Y₃Lu₂AlO₉ in P31m by GGA-PBEsol (remark: doubtful: the cell and its end members may not have kept one structure) => energy of mixing from YLuO3 and YAlO3 in the P3m1 structure -59.41 meV/atom